Calculations on La2AuAl7 [P-4m2] with DFT-r2SCAN yield a density of states at the Fermi energy including spin-orbit interaction of 0.24 per eV per atom.
Calculations on RbCrF6 [R-3] with r2SCAN + spin-orbit coupling yield a μ₀M_spin of 0.10 T.
With DFT-r2SCAN, we obtain for TiV2Mo2 [Cmcm] a minimum vanadium–molybdenum bond distance d_min of 2.54 angstrom and a minimum titanium–molybdenum bond distance d_min of 2.62 angstrom.
With DFT-r2SCAN, we obtain for Y2ScZn2 [Immm] a real part of the relative permittivity at 633 nm of -3.7 and a dielectric loss factor ε″ at 633 nm wavelength of 12.
Calculations on Ho2OsGe2 [C2/m] with DFT-r2SCAN yield a Ho 5d partial density of states at the Fermi level per eV per Ho atom of 0.62, an Os 5d partial density of states at the Fermi level per eV per Os atom of 0.49, a Ge 4s partial density of states at the Fermi level per eV per Ge atom of 0.012 and a Ge 4p partial density of states at the Fermi level per eV per Ge atom of 0.16.
With DFT-r2SCAN, we obtain for Ti2RuPd [P4/mmm] an electronic density of states at the Fermi level N(E_F) of 0.94 per eV per atom.
With r2SCAN+rVV10 shifted to the HSE06 gap, we obtain for Sr2TeS [P4/mmm] a RI (long-wavelength limit) of 2.22, an electronic part of the relative permittivity (ε_el) of 4.91, a refractive index at 589 nm of 2.35, a Δn(λ → ∞) of 0.014, a 589 nm birefringence of 0.025 and a direct absorption edge (α = 1 μm⁻¹) of 3.01 eV.
Calculations on Ag2TcF6 [P42/mnm] with DFT-r2SCAN yield a ⟨q_Bader⟩(Ag) of 0.84 e, a ⟨q_Bader⟩(Tc) of 2.40 e and a ⟨q_Bader⟩(F) of -0.68 e.
With DFT-r2SCAN, we obtain for Ra2MgB6O12 [R-3] an electric field gradient V_zz at Ra of 16.6 ×10²¹ V/m², a η_Q(Ra) of 0.00, an electric field gradient V_zz at Mg of -0.49 ×10²¹ V/m², a η_Q(Mg) of 0.00, a magnitude of the Mg quadrupole coupling constant of 2.38 MHz and a max. NQR freq. (Mg) of 0.713 MHz.
Calculations on MgMn2Sb4O12 [P1] with r2SCAN+U yield a minimum antimony–oxygen bond distance d_min of 1.91 angstrom, a minimum magnesium–oxygen bond distance d_min of 2.06 angstrom and a minimum manganese–oxygen bond distance d_min of 2.06 angstrom.
Calculations on C20H14OS [P21/m] with r2SCAN+rVV10 yield an energy separation between the two highest valence bands of 0.32 eV.
Calculations on Na3OsCl8 [C222] with r2SCAN+rVV10 yield an electron effective mass m_e* along the a direction of 3.9 m₀ and a m_e* along b of 41 m₀.
With DFT-r2SCAN, we obtain for V2Mn2Ga [I4mm] a μ_0M_s of 0.18 T and a spin polarization at E_F of 24 %.
With r2SCAN+rVV10, we obtain for La6SbP3S2 [C2/m] a plasma energy of 3.43 eV, a root-mean-square Fermi velocity of 6.37 ×10⁵ m/s, a resistivity–mean free path product (ρλ) of 27.3 ×10⁻¹⁶ Ω m², a lowest free-carrier plasma energy of 3.29 eV, a maximum plasma frequency of 3.52 eV and a ρ × λ (best axis) of 26.1 ×10⁻¹⁶ Ω m².
Calculations on MnSb4SeS6 [C2/m] with r2SCAN+rVV10 yield a minimum manganese–sulfur bond distance d_min of 2.45 angstrom, a minimum antimony–sulfur bond distance d_min of 2.49 angstrom and a minimum antimony–selenium bond distance d_min of 2.81 angstrom.
Calculations on Pt8Al [I4/mmm] with DFT-r2SCAN yield an absorptive part of the interband relative permittivity at 3 eV of 12 and an absorptive part of the interband relative permittivity at 5 eV of 5.4.